CoNi3Ge2 (P4mm, #99) (biaxial ε_∥ = +1.6%, (001) plane) was studied in WC, where its D(E) averaged from about 0.2 eV below to about 0.2 eV above E_F equals 0.720 states/eV per atom. corundum-type V2O3 (R-3c) (+3% uniaxial strain along [11-20]) was studied in DFT-PBEsol (remark: doubtful), where its E(ε) − E(0) equals 6.140 meV/atom and its stress along the uniaxial loading direction (positive for tension) equals 6.977 GPa. Within DFT-HSE06, Be2CuScTe4 (I-42m, #121) (lattice parameters set to Be2CuGaTe4 values) is found to have a theoretical lowest direct band-gap energy E_dir of 2.083 eV, a Hill shear modulus of 15.22 GPa, a Hill Young's modulus E_H of 42.54 GPa, an elastic constant C11 of 85.12 GPa, an elastic constant C12 of 53.18 GPa and an elastic constant C13 of 64.46 GPa. ordered YTa0.5Nb0.5Sn (P-4m2, #115) (+1.5% [110]/[001] shear strain) was studied in MVS, where its D(E) averaged from about 0.2 eV below to about 0.2 eV above E_F equals 0.931 states/eV per atom. ScFeC2 (Amm2) (on the lattice of ErFeC2) was studied in DFT-HSE06, where its magnetization M equals 0.58 μB per atom. Within DFT-PBEsol, ordered AlAs0.8Sb0.2 (I-4, #82) is found to have an elastic constant C13 of 51.22 GPa, an elastic constant C33 of 101.3 GPa, an elastic constant C44 of 47.72 GPa, a ν_VRH of 0.270, an empirical Vickers hardness estimate of 5.556 GPa and an isotropic aggregate V_P of 5.520 km s⁻¹. AuScO2 (R-3m) (on the lattice of AgScO2) was studied in B3LYP, where its elastic constant C44 equals 28.27 GPa, its ν_VRH equals 0.329, its isotropic aggregate V_P equals 5.081 km s⁻¹, its transverse elastic wave velocity in the polycrystal equals 2.564 km s⁻¹ and its elastic Debye temperature θ_D equals 353.1 K. Ba3GeS4 (P4/mmm) was studied in DFT-r2SCAN, where its harmonic mean of the directional hole effective masses equals 0.385 mₑ and its median energy of optical excitations equals 4.164 eV. Zr2IrCo3Si4 (P-4m2, #115) was studied in PET-OMat-S (machine-learned potential), where its ΔH_f equals -0.83 eV atom⁻¹. Ag4AuSnSb2 (P-4m2, #115) was studied in DFT-r2SCAN, where its D(E) averaged from about 0.2 eV below to about 0.2 eV above E_F equals 0.314 states/eV per atom. Mg4Pt2PdAg (R-3m, #166) was studied in DFT-PBEsol (remark: without LO-TO splitting), where its ω_max(Γ) equals 298 cm-1. Within DFT-r2SCAN, Al2B3As3Sb2 (Imm2) is found to have a D(E) averaged from about 0.2 eV below to about 0.2 eV above E_F of 0.051 states/eV per atom. ordered Ba2SiN2BrI0.5Cl0.5 (P1, #1) was studied in MACE-MPA-0 (machine-learned potential), where its lowest q = 0 optical phonon frequency ν_opt (minus sign if imaginary) equals 40.31 cm-1. NbNiPd (Pmmn) was studied in PET-OMat-S (machine-learned potential), where its volume per atom equals 14.6 Å³/atom. Within DFT-r2SCAN, RuCu2 (P-3m1) is found to have a volume per atom of 12.4 Å³/atom. TiRhCo2 (P4/mmm) was studied in DFT-PBEsol, where its elastic Debye temperature θ_D equals 528.1 K. Within HSE06+D3, α-carbon tetrafluoride (remark: doubtful) is found to have a harmonic mean of the directional hole effective masses of 9.071 mₑ. Within DFT-r2SCAN, ScInS2 (R3m, #160) (1 GPa) is found to have a volume per atom of 22.3 Å³/atom. Within N12, Pd6InSb (P4/mmm, #123) is found to have a D(E) averaged from about 0.2 eV below to about 0.2 eV above E_F of 0.292 states/eV per atom. Within DFT-PBEsol, EuCa6 (R-3, #148) (biaxial ε_∥ = +2.4%, (0001) plane) is found to have a degree of spin polarisation around E_F of 12.15 %, a highest spin moment of any atom of 7.146 μB, an E(ε) − E(0) of 6.230 meV/atom and a direction-averaged in-plane stress σ_ip (positive for tension) of 0.954 GPa. Within MS0, Mo5Ag3 (Cmm2, #35) is found to have a theoretical E_g of 0.00 eV. Fe2Cu3Ge (P6_3/mmc, #194) was studied in DFT-r2SCAN, where its magnetization M equals 0.94 μB per atom. Within DFT-r2SCAN, Mg2ZrTaN4 (Cmmm) is found to have a D(E) averaged from about 0.4 eV below to about 0.4 eV above E_F of 0.111 states/eV per atom and a ΔE vs. P2/m order of -26.59 meV/atom. Si13C (I-4m2, #119) was studied in BEEF-vdW (remark: doubtful: it includes the strain energy of another functional's geometry), where its ΔH_f equals 0.13 eV atom⁻¹.